Computed values

compound	space group	case	functional	remark	result
monoclinic Mg3Cd5Te8	Pm, #6	neutral Mg vacancy (VMg) (site 1 of 3), 32-atom simulation cell	DFT-PBEsol	doubtful	net spin moment of the cell 0.304 μB; largest spin moment on one atom 0.058 μB
TaCo2	Fd-3m	-	optB88-vdW	-	density of states within about 0.4 eV of the Fermi level 1.400 states/eV per atom; spin polarisation near the Fermi level -8.55 %; largest spin moment on one atom 0.277 μB
tetragonal In3PAsSb	P-4m2, #115	neutral antisite In on the As sublattice (InAs), 24-atom simulation cell	Hartree-Fock	doubtful	net spin moment of the cell 0.000 μB
La2AlGe2	P4/mbm	-	DFT-HSE06	-	density of states within about 0.4 eV of the Fermi level 0.401 states/eV per atom
tetragonal BaPt4B4	I4/m, #87	B-site Ga (GaB), 1 in every 12 substituted	rev-vdW-DF2	doubtful: it includes the strain energy of another functional's geometry	substitution energy 0.2 eV
monoclinic LiAgHgSiSe4	Pc, #7	-	DFT-r2SCAN	doubtful: it includes the strain energy of another functional's geometry	energy of mixing from Li2HgSiSe4 and Ag2HgSiSe4 in the Pmn21 structure -1.014 meV/atom
orthorhombic Zr4N	Cmce, #64	-	PET-OMat-S (machine-learned potential)	without LO-TO splitting	top optical phonon 522 cm-1
(001)-oriented tetragonal LaVO4 surface	I41/a, #88	d_slab = 8.9 Å	MACE-MPA-0 (machine-learned potential)	-	surface energy 0.7 J/m2